crystal, system, method, remark, result
pristine surface of amorphous InGaZnO4, "surface Ga atom (bonded to 4 O, and to C of the adsorbate; 1.6 Å below the adsorbate-free surface's top heavy atom) beside intact adsorbed (3-dimethylaminopropyl)dimethylindium, surface concentration Γ = 0.86 nm⁻²", HSE06 ΔSCF on r2SCAN+rVV10 geometries, "its lab check passed, but had no case like this; one small patch, and a learned potential made the glass; partly dissociated, with a bond stretched by over 18%; its calibration, in a metal, may not carry over; at best metastable, as a reacted form is lower", binding energy Eb of the gallium 2p3/2 level with respect to the vacuum level of the surface without adsorbates (calibrated to one measured line) 1122.64 eV
an isolated pair of neutral Ge and Rb atoms, "lowest electronic state found, relative to the separate atoms", scalar-relativistic CCSD(T), not checked against measurements, interaction energy ΔE_int at 1.5 Å 21.85 eV; interaction energy ΔE_int at 1.6 Å 15.25 eV; interaction energy ΔE_int at 1.8 Å 7.566 eV; interaction energy ΔE_int at 2 Å 3.758 eV; interaction energy ΔE_int at 2.2 Å 1.782 eV; interaction energy ΔE_int at 2.4 Å 0.262 eV